DFT results

| crystal | symmetry | case | functional | remark | static permittivity |
|---|---|---|---|---|---|
| MgCN$_2$ (magnesium cyanamide) | P6$_3$/mmc | - | DFT-r2SCAN | - | 8.0 |
| orthorhombic zinc germanium nitride | - | +2% strain along [100], no Poisson relaxation | DFT-PBEsol | - | 11.0 |
| Al$_2$Ga$_3$InN$_6$ | P$\bar{4}$m2 | - | DFT-PBEsol | - | 10.5 |
| BaS$_3$ (barium trisulfide) | Aea2 | uniaxial strain ε = +2.4% along [010] | DFT-r2SCAN | - | 9.0 |
| AgCuBa$_2$O$_3$ | Cm | - | DFT-PBEsol | - | 11.9 |
| SnCs$_2$Cl$_4$Br$_2$ | C2/m | - | r2SCAN+D3(BJ) | - | 6.1 |
| GaScZnSe$_2$STe | P1 | - | DFT-r2SCAN | - | 10.0 |
| Bi$_4$Rh$_4$TiHf$_3$ | P$\bar{4}$3m | - | AM05 | doubtful | 27.6 |
| TiZrBa$_2$O$_6$ | Fm$\bar{3}$m | uniaxial strain ε = +0.75% along [111] | DFT-r2SCAN | - | 147.8 |
| Zn$_2$Mg$_2$S$_3$Te | Amm2 | uniaxial strain ε = -2.4% along [010] | DFT-r2SCAN | - | 8.1 |
| CaBiBS4 | C2/m | - | DFT-PBEsol | - | 27.2 |
| Mg2Be2SSe3 | P3m1 | - | DFT-PBEsol | - | 7.9 |
| W$_2$InCsO$_8$ | P$\bar{3}$m1 | - | DFT-PBEsol | - | 6.2 |
| Li$_7$O$_2$Cl$_3$ | I4/mmm | - | DFT-r2SCAN | - | 16.6 |
| Li$_4$HF$_3$ | Pm$\bar{3}$m | - | DFT-r2SCAN | - | 9.2 |
| CdBeSSe | Pmn21 | +2.4% biaxial strain in the (001) plane, other dimensions held | DFT-PBEsol | - | 9.8 |